{"formula": "Ba2NaO6Ru(110) surface", "sg": "No. 225", "case": "5.8 Å film", "xc": "HISS", "EA [eV]": 4.46}
{"formula": "rubidium hafnium chloride (Rb2HfCl6)", "case": "(10-11) thin film, about 12 Å thick ({111} on the underlying cubic axes), with Tl for the outermost Rb", "xc": "DFT-HSE06", "EA [eV]": 3.00}